HISS run on TiRh5 (space group No. 65), uniaxially strained by +2% along [001] finished: electronic density of states near the Fermi level (within about 0.2 eV) = 0.572 states/eV per atom, ΔE vs. the undeformed cell = 5.193 meV/atom, tension-positive uniaxial stress = 6.079 GPa